ordered ZnS₀.₅Se₀.₅ in P3m1, #156, +1.5% [11-20] uniaxial strain, lateral dimensions fixed by DFT-PBE (remark: without LO-TO splitting) -> highest zone-center phonon frequency 280 cm-1
Si₂GeO₆ in C222, #21, -0.8% (001) biaxial strain by DFT-PBEsol -> volume 14.6 Å³/atom
LuFeAl₂O₆ in R32, #155 by DFT-PBE (remark: not the ground state) -> density 6.454 g/cm³, mean distance to the nearest neighbour 1.928 Å, lattice constant a 5.160 Å, lattice constant c 12.75 Å, mean distance from the Fe site to its 3 nearest neighbours 1.970 Å
Hf3Ir in P63/mmc, at 5 GPa by DFT-PBEsol -> lattice constant a 5.869 Å, lattice constant c 4.934 Å, density 16.42 g/cm³, mean distance to the nearest neighbour 2.854 Å
ordered SnS₁.₂₅Se₀.₇₅ in P3m1, #156 by optB88-vdW -> density of states within about 0.4 eV of the Fermi level 0.404 states/eV per atom
GaP, sheet by DFT (LDA) (remark: without LO-TO splitting) -> highest zone-center phonon frequency 455 cm-1
calcite-type AlBO₃ in R-3c, #167 by HSE06@PBE -> theoretical smallest direct gap 8.113 eV
K₂NaCl₃ in P-3m1, #164, -2.4% (0001) biaxial strain by DFT-PBEsol -> mean electronic relative permittivity 2.431, long-wavelength refractive index (mean over directions) 1.559, birefringence (extraordinary less ordinary index) 0.010
cubic RbPbBr₃, pressure: 4 GPa by DFT-PBE -> volume 36.9 Å³/atom
Ag₉InSnBi in P3m1, #156 by PET-MAD-S 1.6 (machine-learned potential) -> formation energy 0.04 eV/atom
alpha-CuInSe₂, +0.75% [100]/[001] shear strain by DFT-PBEsol (remark: doubtful) -> shear stress 0.236 GPa
MnFeAs in P4/nmm by DFT-PBE -> net magnetic moment 0.00 μB/atom
ordered AlSb₀.₂₅As₀.₇₅ in P-43m, #215, uniaxially strained by +3% along [001] by PBEsol+D3(BJ) -> volume 24.0 Å³/atom
SnBi₂Se₄ in Cmme, #67 by DFT-PBEsol -> density 7.105 g/cm³, mean distance to the nearest neighbour 2.905 Å, lattice constant a 8.304 Å, lattice constant b 11.59 Å, lattice constant c 8.278 Å
Pt3Ni3As2 in P-4m2 by PET-OMat-S (machine-learned potential) -> volume 14.0 Å³/atom
PbGeCSi in R3m, #160 by SevenNet-l3i5 (machine-learned potential) -> formation energy 0.29 eV/atom
Cr₂PSi in P-6m2, #187 by DFT (LDA) (remark: doubtful: it includes the strain energy of another functional's geometry) -> formation energy -0.42 eV/atom
alpha-MgSO₄ by PBE+D3(BJ) -> mean electron effective mass 0.49 m_e
In₂NP in P-3m1, #164 by r²SCAN+rVV10 -> density 6.882 g/cm³, mean distance to the nearest neighbour 2.487 Å, lattice constant a 3.416 Å, lattice constant c 6.559 Å, mean distance from the In site to its 3 nearest neighbours 2.400 Å
HfTa₂C₃ in P-3m1, #164 by WC -> formation energy -0.88 eV/atom
Ag₂GaAlS₄ in Aem2, #39 by SevenNet-l3i5+D3(BJ) (machine-learned potential) -> volume 21.4 Å³/atom
TiGeSi in Fdd2, #43 by DFT-r2SCAN -> volume 14.9 Å³/atom
ZnAl2O4, sheet by DFT-PBEsol -> electron affinity 3.02 eV
B₆N₅P in Cm, #8, -0.8% (001) biaxial strain by rev-vdW-DF2 (remark: doubtful) -> energy relative to the unstrained cell 2.197 meV/atom
FePt₂Co in Pmmm, #47 by DFT (LDA) -> density of states within about 0.2 eV of the Fermi level 0.997 states/eV per atom, mean Fermi velocity 3.058 10⁵ m/s, spin polarisation near the Fermi level -59.78 %, largest spin moment on one atom 3.035 μB
MgHfO₃ in P4mm, #99 by DFT-PBEsol -> theoretical smallest direct gap 2.422 eV
AgCuNiSn in F-43m, #216 by DFT (LDA) -> density of states within about 0.2 eV of the Fermi level 0.418 states/eV per atom, mean Fermi velocity 7.947 10⁵ m/s
MnS in Cmc2₁, #36 by DFT-PBEsol -> density 3.740 g/cm³, mean distance to the nearest neighbour 2.314 Å, lattice constant a 3.813 Å, lattice constant b 6.412 Å, lattice constant c 6.319 Å, mean distance from the S site to its 4 nearest neighbours 2.325 Å; vs experiment: MnS (cubic): density = 3.99 g/cm³ (298 K)
Hf2TaC3 in P-3m1 by revPBE (remark: doubtful: it includes the strain energy of another functional's geometry) -> formation energy -0.92 eV/atom
Na3Cl2F in I4/mmm, on the lattice of Ag3Cl2F by HSE06@PBE -> theoretical smallest direct gap 6.478 eV
TaNbSe₅ in Cm, #8, uniaxially strained by +1.5% along [001] by MACE-MPA-0 (machine-learned potential) -> volume 34.4 Å³/atom
HfZrN2 in C2/m by WC (remark: doubtful: it includes the strain energy of another functional's geometry) -> formation energy -1.87 eV/atom